acetic acid adsorbed on clean Cu(110) (undissociated, 0.93 molecules/nm²) was studied in rev-vdW-DF2, where its shortest bond from adsorbate O to surface Cu equals 2.03 Å.